DFT results

MgSbO2F (#11) (+2% uniaxial deformation along [001]) was studied in HSE06+BSE, where its n(589 nm) with excitonic effects equals 2.206.

Within DFT-r2SCAN, LaLuSe3 (#62) (remark: without LO-TO splitting) is found to have a highest phonon wavenumber at q = 0 (without LO–TO splitting) of 208 cm-1.

Y2MnFe3Al4C2 (#69) was studied in DFT-PBEsol (remark: without LO-TO splitting), where its highest phonon wavenumber at q = 0 (without LO–TO splitting) equals 728 cm-1.

AgTlInAlF6 (#216) was studied in PET-MAD-S 1.6 (machine-learned potential), where its mean atomic volume equals 15.2 Å³ per atom.

Within DFT-PBEsol, Al2PSb (R3m) (-1.2% biaxial strain in the (0001) plane) is found to have an energy relative to the unstrained structure of 3.178 meV per atom and a mean in-plane normal stress in the tension-positive convention of -1.749 GPa.

Within MACE-MPA-0+D3(BJ) (machine-learned potential), SrScAgS3 (#63) is found to have a formation enthalpy of -1.63 eV per atom.

ordered W0.5Mo0.5Rh (#25) was studied in MACE-MPA-0 (machine-learned potential), where its min. optical phonon freq. at Γ (imag. as negative) equals 91.13 cm-1.

YSc3In2N6 (P3m1) was studied in PET-OMat-S (machine-learned potential), where its min. optical phonon freq. at Γ (imag. as negative) equals 72.07 cm-1.

Within DFT-HSE06, Ni2PdPt3Sb6 (#148) is found to have a formation enthalpy of -0.48 eV per atom.

Within GW (G0W0 from r2SCAN), Ga2AlBSb4 (#111) is found to have a computed min. direct gap of 0.840 eV.

Na2AgP (#63) was studied in PET-OMAD-S+D3(BJ) (machine-learned potential) (remark: without LO-TO splitting), where its highest phonon wavenumber at q = 0 (without LO–TO splitting) equals 343 cm-1.

HfPtNiGa (P-6m2) was studied in DFT-r2SCAN, where its mass density equals 13.31 g/cm^3, its average distance from each atom to its closest neighbor equals 2.564 Å, its a-axis length equals 4.158 Å, its cell length c equals 8.362 Å and its mean distance between the Hf site and its first-shell neighbors equals 2.851 Å.

Within DFT-PBEsol, CdMg7O8 (P3m1) is found to have a min. optical phonon freq. at Γ (imag. as negative) of 97.23 cm-1, a relative permittivity ε_r (electronic contribution, averaged over directions) of 3.341, a direction-averaged n(0) of 1.828 and a signed birefringence (n_ε − n_ω) of 0.033.

Within DFT-PBEsol, Pb4SSeTe2 (#156) (lattice fixed to that of Hg4SSeTe2) is found to have a DOS within ~0.2 eV of E_F of 0.297 states/eV per atom.

Within OFR2, Y4Bi3Sb (#65) is found to have a formation enthalpy of -1.12 eV per atom.

Within DD-r2SCANH, SrPbS2 (R-3m) is found to have a computed E_g of 2.81 eV.

Within DFT-r2SCAN, Ta4CuGa (#97) is found to have a DOS within ~0.2 eV of E_F of 0.582 states/eV per atom.

NaZn2AlSe3S (#8) was studied in DFT-r2SCAN, where its Zn–neighbour distance averaged over the 4 closest atoms equals 2.460 Å.

Within DFT-HSE06, Pt3Cd (#166) is found to have a mean atomic volume of 16.0 Å³ per atom.

Ca3Ga2As4 (C2/c) was studied in DFT-r2SCAN, where its mean atomic volume equals 24.3 Å³ per atom.

Within GW (G0W0 from HSE06), chalcopyrite-type CuPN2 is found to have a computed E_g of 3.27 eV.

Within evGW0@r2SCAN, Ca4Se2BrCl3 (#8) is found to have a computed min. direct gap of 5.962 eV.

Al2BAs3 (#156) ([0001] axis strained by +1%, remaining dimensions unchanged) was studied in N12, where its energy relative to the unstrained structure equals 1.119 meV per atom and its uniaxial stress σ (positive in tension) equals 1.971 GPa.

Within PET-OMat-S (machine-learned potential), HgSnAs2 (#122) is found to have a C44 of 26.49 GPa, a Hill-averaged Poisson ratio of 0.318, a polycrystalline longitudinal sound velocity of 3.297 km s⁻¹, a v_t (polycrystal) of 1.702 km s⁻¹ and a Debye temperature (elastic) of 182.9 K.